Calculations on a (11-20)-oriented surface of ordered Ta<sub>0.5</sub>Nb<sub>0.5</sub>N (P-6m2, hexagonal) (4.4 Å film) with PBE yield a surface energy of 2.99 J/m². With BLYP, we obtain for Ta<sub>2</sub>CrTiO<sub>8</sub> (Imm2, orthorhombic) (remark: doubtful: it includes the strain energy of another functional's geometry) an energy of mixing from CrTaO4 and TiTaO4 in the I41md structure of -7.115 meV/atom. With PBEsol, we obtain for a (010)-oriented surface of NbZrHfN<sub>3</sub> (Imm2, orthorhombic) (6.7 Å film) a work function of 2.44 eV. Calculations on NbTa<sub>2</sub>V<sub>3</sub>C<sub>6</sub> (P-6, hexagonal) with PET-OMAD-S (machine-learned potential) yield a bulk modulus of 258 GPa. Calculations on the (010) surface of monoclinic ZrO2 (P21/c) (7.8 Å film) with MACE-MPA-0 (machine-learned potential) yield a surface energy of 2.15 J/m². In the lab, ZrO2 (monoclinic, P21/c) shows a mean surface energy of 1.9 J/m² (surface enthalpy, derived from experimental data). Calculations on a substitutional Mo dopant (Mo<sub>W</sub>) in alpha-W (6.25% Mo) with WC yield a density of states within about 0.4 eV of the Fermi level of 0.482 states/eV per atom. With RPBE, we obtain for substitutional Ge on the As site (Ge<sub>As</sub>) (site 2 of 5) in Al<sub>6</sub>As<sub>5</sub>Sb (P3m1, trigonal) (20% Ge) (remark: doubtful) a net spin moment of the cell of 0.130 μB and a largest spin moment on one atom of 0.080 μB. Calculations on substitutional Pb on the Al site (Pb<sub>Al</sub>) in ordered Mg<sub>0.5</sub>Zn<sub>0.5</sub>Al<sub>2</sub>S<sub>4</sub> (I-4m2, tetragonal) (1 in 8) with PBEsol yield a lattice constant a of 7.210 Å, a lattice constant c of 10.21 Å, a mean distance from the doped site to its 6 nearest neighbours of 2.709 Å and a change in volume per atom of 3.724 %. With r2SCAN, we obtain for Cl substituting for S (site 1 of 2) in Pt3S2Se4 (P3m1) (1 in 8) (remark: doubtful: it includes the strain energy of another functional's geometry) a substitution energy of 0.39 eV. With PBE+D3(BJ), we obtain for a (11-20)-oriented surface of ordered Cs<sub>0.5</sub>K<sub>0.5</sub>Br (P-3m1, trigonal) (9.4 Å film) (remark: doubtful: it includes the strain energy of another functional's geometry) a surface energy of 0.27 J/m². Calculations on a neutral Sb vacancy in zinc-blende InSb (F-43m) (32-atom cell, Sb-rich) with PET-OMat-S+D3(BJ) (machine-learned potential) yield a defect formation energy of 2.08 eV. Calculations on substitutional Sn on the As site (Sn<sub>As</sub>) in CuZrSiAs (P4/nmm, tetragonal) (1 in 8) with PBE yield a density of states within about 0.4 eV of the Fermi level of 0.222 states/eV per atom.